Within r2SCAN+D3(BJ), GaSI in Pmn2_1 is found to have a shear modulus (VRH average) of 12.52 GPa, a Young's modulus E in the Hill approximation of 30.76 GPa and a ν (Hill average) of 0.228. Within hybrid DFT (HSE06), a N dopant on an O site (site 3 of 3) in Rb2LiAsO4 in Cmc2_1 (1-in-24 replacement) is found to have a lattice parameter a of 5.830 Å, a b of 11.88 Å, a c of 7.922 Å, an average distance from the impurity site to the 2 nearest atoms of 1.890 Å and a volume change per atom of 0.463 %. ordered Ca2Co2Si0.5Ge0.5N in C2/m was studied in DFT (r2SCAN), where its average volume per atom equals 16.7 Å^3/atom. a (100)-oriented TaMnPt2 surface in I4/mmm (film 3.9 angstroms in thickness) was studied in DFT (r2SCAN), where its total magnetic moment per atom equals 1.12 Bohr magnetons per atom. A neutral Co vacancy defect in a sheet of CoCl3 (32-atom host supercell) was studied in DFT (r2SCAN), where its net spin magnetic moment per cell equals 7 μB and its maximum local spin moment equals 2.865 μB. ordered Sn0.6Si0.3Ge0.1 in Imm2 was studied in optB86b-vdW (remark: doubtful: it includes the strain energy of another functional's geometry), where its excess enthalpy over a mechanical mixture of Imma Sn3Si2 and Imma Sn3Ge2 equals 4.111 meV/atom. a (100)-oriented TiSiSb surface in P4/nmm (film 10.8 angstroms in thickness) was studied in DFT-LDA, where its mean density of states in a window of roughly ±0.2 eV centred on EF equals 0.663 states/eV per atom. Within hybrid DFT (HSE06), In3P2Sb in Cm is found to have a calculated band-gap energy of 0.45 eV. A Ru dopant on a Sb site in chalcostibite CuSbS2 in Pnma (1-in-8 replacement) was studied in PBEsol+DMFT, where its maximum long-time d-shell magnetic moment in the paramagnetic phase equals 0.237 μB and its largest unscreened (instantaneous) d-shell local moment equals 1.338 μB. Within SevenNet-l3i5 (machine-learned potential), MgCoZn12 in C2/m is found to have a shear modulus (VRH average) of 18.24 GPa, a Young's modulus E in the Hill approximation of 50.24 GPa, a ν (Hill average) of 0.377, a longitudinal sound speed in the polycrystalline material of 3.690 km s⁻¹, a transverse wave speed cT in a polycrystalline solid of 1.638 km s⁻¹ and a Debye temperature derived from elastic moduli of 222.4 K. Within PET-OMat-S (machine-learned potential), the (101) surface of Ba5AgZn4 in P4/mmm (11.8 Å film) is found to have a γ_surf of 0.43 J/m². Within BEEF-vdW, a neutral Hf vacancy defect in ordered HfZr0.5Ti0.5N in Amm2 (24-atom supercell, referenced to the pure elements) (remark: doubtful: it includes the strain energy of another functional's geometry) is found to have a formation energy E_f of 3.64 eV.